TaB2 [P6/mmm], La migration by the vacancy mechanism, on Ta's site, paired with a vacancy of Ta; RPBE on r²SCAN geometries (remark: not checked against measurements); impurity–vacancy binding energy (positive if attractive) -0.01 eV